amorphous SiO2 with 4.1 OH per nm², reaction O-H* + O-WCl5* → (O)2WCl4* + HCl (later ligand exchange; following O-H* + WCl6 → O-WCl5* + HCl; the grafted W is bonded to one O of the surface), 1.45 nm² cell by r2SCAN+rVV10 (remark: one patch of a glass that a learned potential made) → zero-point correction to the activation barrier -0.05 eV
Cl-covered Ge(110), reaction Ge2H6(g) + Cl* → GeH3* + GeH3Cl(g) (exchange with a surface group; the two bonds swap partners) at a surface Ge atom, 1.36 nm² cell by r2SCAN+rVV10 (remark: includes the strain of a crowded layer; other bonds change too; the saddle covers only a later part of the step) → zero-point correction to the activation barrier (from the adsorbed state) 0.03 eV, zero-point correction to the transition-state energy (relative to the separated reactants) 0.04 eV